{"compound": "α-quartz SiO2(0001) with 9.7 geminal silanols per nm²", "system": "ordered monolayer of the aminosilane C10H17NSi (O-H* + R-SiMe2(NMe2) → O-SiMe2R* + HNMe2, R = phenyl), 1.95 molecules per nm², 2 per cell", "method": "rev-vdW-DF2", "remark": "not checked against measurements", "ΔE_rxn per molecule (vs uncoated surface + gas, negative if favourable) [eV]": -0.83, "energy change per unit area on reaction of the gas with the uncoated surface (negative if energy is released) [eV/nm²]": -1.6}
{"compound": "gas-phase reaction HfBr4 + H2S → HfBr3(SH) + HBr", "method": "ωB97M(2)//PBE0-D3(BJ)", "remark": "not checked against measurements; the barrier from the reactants' complex may be much higher", "single-step enthalpy barrier at 298 K from separated reactants [kJ mol⁻¹]": 73.9}
{"compound": "melt-quenched amorphous InGaZnO4 (quench rate 3 K/ps)", "system": "O atom (bonded to 1 Ga and 2 Zn; 3.39 Å from the defect) at interstitial H (charge +1; as a hydroxyl; nearest metals Ga at 2.3 Å, Zn at 2.4 Å, Zn at 2.5 Å, Ga at 2.6 Å and Zn at 3.2 Å)", "method": "r2SCAN meta-GGA", "remark": "such values missed their lab check; a learned potential made the glass", "nuclear quadrupole coupling constant C_Q of ¹⁷O [MHz]": 3.77, "asymmetry parameter η of the electric field gradient tensor": 0.78}
{"compound": "bare (100) face of TiN", "system": "MoOCl4 adsorbed on a full inhibitor layer of butylphosphonic acid (bound by BuPO3H2 → PC4H10O3* + ½ H2; 5.6 per nm²), less one molecule per cell,, cell footprint 1.78 nm², gas pressure set to 10 Pa", "method": "transition-state theory on optB88-vdW//r²SCAN+rVV10", "remark": "not checked against measurements; each molecule is taken to wait as the bound ion; the adsorbed precursor is ionized, so this holds only at about one per cell; with estimated vibrations", "log10 of the equilibrium fractional coverage by the intact molecule at 400 °C, ignoring reactions": -0.4}
{"compound": "SiH3I on (131)-oriented C54 TiSi2 with a mixed Si/Ti terminating layer (crystal axes chosen so that a < b < c)", "method": "detailed balance with unit sticking on RPBE//rev-vdW-DF2", "remark": "the same calculation in rev-vdW-DF2 missed its lab check on binding energies; some starts fell apart, so it may be short-lived", "log10 of the rate constant for desorption in s⁻¹ at 200 °C": 8.6, "log10 of the rate constant for desorption in s⁻¹ at 300 °C": 9.9, "log10 of the rate constant for desorption in s⁻¹ at 400 °C": 10.9}
{"compound": "the gas-phase ion-pair formation e⁻ + VMe → V⁺ + CH3⁻ + e⁻", "method": "r²SCAN-D4//ωB97X-D3(BJ)", "remark": "not checked against measurements", "thermochemical reaction threshold ΔE(0 K) [eV]": 9.24}
{"compound": "dissociative ionization of gas-phase Si(O)H(OH) by electron impact to give SiO(OH)⁺ + H + 2e⁻", "method": "PBE0-D3(BJ)//ωB97X-D3(BJ)", "remark": "not checked against measurements", "thermochemical reaction threshold ΔE(0 K) [eV]": 12.84}
{"compound": "clean Mo(110) surface", "system": "Br atom (bonded to Hf, and to Mo of the surface; one of 2 alike) of intact adsorbed HfBr4, coverage 0.89 × 10¹⁴ cm⁻²", "method": "RPBE ΔSCF on r²SCAN+rVV10 geometries", "remark": "its lab check passed, but had no case like this; partly dissociated, with a bond stretched by over 18%", "binding energy Eb of the bromine 3d5/2 level with respect to the Fermi energy after calibration to one experimental line [eV]": 69.57}